First-principles data

RhCl(PF3)2* → RhCl(PF3)* + PF3* on Rh(111) precovered with 23.5 B atoms/nm², periodic surface cell of 1.57 square nanometres by r2SCAN+rVV10//rev-vdW-DF2 (remark: the same calculation in rev-vdW-DF2 missed its lab check on clean surfaces' barriers; the layer has a lower arrangement that the search missed; the barrier may be far too high, as the path may not begin at the reactant's lowest pose; the surface itself rearranges; the search may have missed a lower arrangement of the layer; the slab's lower magnetic state isn't used; the clean surface's value is doubtful) → transition-state energy relative to that on the clean surface, both referenced to the gas phase 0.60 eV
Si$_{3}$H$_{8}$* + I* → SiH$_{3}$SiH$_{2}$SiH$_{2}$* + HI* at the Si-terminated (10-12) facet of TaSi$_{2}$ with 6.5 I per nm² already preadsorbed, 1.53 nm² cell by rev-vdW-DF2 (remark: this method missed its lab check on clean surfaces' barriers; the barrier may be too high, as the path starts above the reactants' lowest state; the surface itself rearranges; the layer rearranges into a higher form than its reference, and a lower one may exist; the search may have missed a lower arrangement of the layer; a lower path, on which other bonds change too, may exist; it binds differently on the clean surface; the clean surface's value is doubtful) → transition-state energy relative to that on the clean surface, both referenced to the gas phase 3.34 eV
the reaction CH3CH2I* → CH2CH2I* + H* on Ru(0001) precovered with 2.9 tmm per nm², 1.02 nm² cell, tmm: trimethylenemethane by r2SCAN+rVV10//rev-vdW-DF2 (remark: the same calculation in rev-vdW-DF2 missed its lab check on clean surfaces' barriers; it binds differently on the clean surface; the clean surface's value is doubtful; further bonds break past the saddle) → transition-state energy relative to that on the clean surface, both referenced to the gas phase 1.83 eV
dissociation of adsorbed MoOF$_{4}$ into adsorbed MoOF$_{3}$ and F on CH$_{3}$-precovered Mo(110) (7.1 CH$_{3}$ per nm²), 1.12 nm² cell by r2SCAN+rVV10//rev-vdW-DF2 (remark: the same calculation in rev-vdW-DF2 missed its lab check on clean surfaces' barriers; the barrier may be too high, as the path starts above the reactants' lowest state; the layer rearranges into a higher form than its reference, and a lower one may exist) → transition-state energy relative to that on the clean surface, both referenced to the gas phase 2.02 eV
Si$_{2}$Cl$_{6}$ decomposition (Si$_{2}$Cl$_{6}$* → 2 SiCl$_{3}$*) on Si-terminated (111) C54-TiSi$_{2}$ predosed with 3.7 CH$_{3}$CH(CH$_{3}$)O per nm², 1.36 nm² cell by r2SCAN+rVV10//rev-vdW-DF2 (remark: the same calculation in rev-vdW-DF2 missed its lab check on clean surfaces' barriers; the barrier may be too high, as the path starts above the reactants' lowest state; the surface itself rearranges; the layer rearranges into a higher form than its reference, and a lower one may exist; only an estimate, as no saddle converged; the clean surface's value is doubtful) → transition-state energy relative to that on the clean surface, both referenced to the gas phase 0.78 eV
reaction AlH3(N(CH3)3)* → AlH2(N(CH3)3)* + H* on Al/Ni-terminated NiAl(110) precovered with 3.7 (Cp) per nm², 1.64 nm² cell by optB88-vdW//rev-vdW-DF2 (remark: the same calculation in rev-vdW-DF2 missed its lab check on clean surfaces' barriers; the layer rearranges into a higher form than its reference, and a lower one may exist; the clean surface's cell may differ in width) → transition-state energy relative to that on the clean surface, both referenced to the gas phase 0.59 eV
AlCl3* → AlCl2* + Cl*, Al/Sc-terminated Al3Sc(111), 2.5 Me-amd nm⁻² precoverage, 2.03 nm² cell, Me-amd: N,N'-dimethylacetamidinate by rev-vdW-DF2 (remark: this method missed its lab check on clean surfaces' barriers; the saddle has no imaginary mode on a rigid slab; the layer rearranges into a higher form than its reference, and a lower one may exist; the clean surface's cell may differ in width) → transition-state energy relative to that on the clean surface, both referenced to the gas phase 0.33 eV
conversion of adsorbed (CH3)2NNH2 to adsorbed CH3N(CH2)NH2 plus adsorbed hydrogen on Ir(111) covered beforehand by 1.9 hfac per nm², 1.61 nm² cell, hfac: hexafluoroacetylacetonate by RPBE//rev-vdW-DF2 (remark: the clean surface's cell may differ in width) → transition-state energy relative to that on the clean surface, both referenced to the gas phase 0.45 eV
the reaction SiH* → H* + Si* on Si-terminated Mo3Si(110) precovered with 4.4 Cl per nm², 1.35 nm² cell by r2SCAN+rVV10//rev-vdW-DF2 (remark: the same calculation in rev-vdW-DF2 missed its lab check on clean surfaces' barriers; the clean surface's value is doubtful) → transition-state energy relative to that on the clean surface, both referenced to the gas phase -0.07 eV
decomposition of HCl* to Cl* and H* on the (100) surface of RuAl, Al-terminated and precovered with 5.6 Cl per nm², 1.07 nm² cell by rev-vdW-DF2 (remark: this method missed its lab check on clean surfaces' barriers; the search may have missed a lower arrangement of the layer; it binds differently on the clean surface; the clean surface's value is doubtful) → transition-state energy relative to that on the clean surface, both referenced to the gas phase -0.23 eV
the reaction Co(EtCp)2* → Co(cyclo[C(CHCH3)CHCHCHCH])(EtCp)* + H* on Si-terminated CoSi2(111) precovered with 16.1 Si per nm², 1.49 nm² cell by RPBE//rev-vdW-DF2 (remark: it binds differently on the clean surface) → transition-state energy relative to that on the clean surface, both referenced to the gas phase -0.11 eV
the reaction Ni(CH2CHCH2)(Cp)* → Ni(cyclo[CCHCHCHCH])(CH2CHCH2)* + H* on Ni-terminated δ-Ni2Si(100) (axes b < a < c) precovered with 3.8 Cl per nm², 1.05 nm² cell by r2SCAN+rVV10//rev-vdW-DF2 (remark: the same calculation in rev-vdW-DF2 missed its lab check on clean surfaces' barriers; the layer rearranges into a higher form than its reference, and a lower one may exist; it binds differently on the clean surface) → transition-state energy relative to that on the clean surface, both referenced to the gas phase 0.73 eV